Simulation summary

| Compound | Symmetry | Case | Theory | V/N [Å^3/atom] |
|---|---|---|---|---|
| MnNiF4 | No. 65 | +0.75% (100) biaxial strain | DFT (PBEsol) | 12 |
| HfSSe | No. 156 | -3% [0001] uniaxial strain | DFT-LDA | 21 |